Task: estimate the r2SCAN result for tetragonal Bi$_2$CdO$_4$ (I4$_1$/amd, tetragonal).
Answer: electron DOS mass m$_{de}$ 2.3 m_e, N$_c$ at 300 K 8.9e+19 cm^-3, E$_{CB2}$ − E$_{CB1}$ 0.09 eV, effective mass of holes 12 m_e, density-of-states mass m$_d$* for holes 16 m_e and effective DOS N$_v$ (T = 300 K) 1.6e+21 cm^-3